harmonic transition-state theory on r2SCAN+rVV10//rev-vdW-DF2 gives CCCHCHCC(ads) → CHCHCC(ads) + C2(ads) on Mo(111) (remark: the same calculation in rev-vdW-DF2 missed its lab check on barriers) a log10 of the forward rate constant in s⁻¹ (200 °C) of 0.3, a log10 of the forward rate constant in s⁻¹ (300 °C) of 2.6, a log10 of the forward rate constant in s⁻¹ (400 °C) of 4.2 and a log10 of the backward rate constant in s⁻¹ (300 °C, per site at unit coverages) of 0.5.
harmonic transition-state theory on rev-vdW-DF2 predicts that Al(CH3)3* + RuCl4* → Al(CH3)3Cl* + RuCl3* on Ru(0001) (remark: this method missed its lab check on barriers; only an estimate, as no saddle converged) has a log10 of the forward rate constant in s⁻¹ (200 °C, per site at unit coverages) of 10.8, a log10 of the forward rate constant in s⁻¹ (300 °C, per site at unit coverages) of 11.2 and a log10 of the forward rate constant in s⁻¹ (400 °C, per site at unit coverages) of 11.4.
harmonic transition-state theory on r2SCAN+rVV10//rev-vdW-DF2 gives the reaction Rh(EtCp)(CO)2* → Rh(cyclo[C(CHCH3)CHCHCHCH])(CO)2* + H* on Rh(111) (remark: the same calculation in rev-vdW-DF2 missed its lab check on barriers; it probably has a faster way to split; the slab's lower magnetic state isn't used) a log10 of the forward rate constant in s⁻¹ (200 °C) of 9.3, a log10 of the forward rate constant in s⁻¹ (300 °C) of 9.9, a log10 of the forward rate constant in s⁻¹ (400 °C) of 10.4 and a log10 of the reaction probability per collision from the gas (300 °C) of 0.0.